DFT results

AlBiS2 (C2/m); rVV10 (remark: doubtful); density of states within about 0.4 eV of the Fermi level 0.134 states/eV per atom
(11-20)-oriented Ba₂Ga₃Si surface (P-6m2), 8.6 Å thick layer; DFT-r2SCAN; density of states within about 0.2 eV of the Fermi level 0.531 states/eV per atom